Tl2ClBr (space group Fd-3m)
functional: PBEsol
E_f: -0.92 eV atom⁻¹

Sn2NiCu2Ag3 (space group R3m)
functional: PBEsol
E_f: 0.09 eV atom⁻¹

GaB3N3P (space group Pmm2)
functional: MACE-MPA-0+D3(BJ) (machine-learned potential)
E_f: -0.39 eV atom⁻¹

WReS3Se, sheet
functional: MACE-MPA-0 (machine-learned potential)
E_f: -0.57 eV atom⁻¹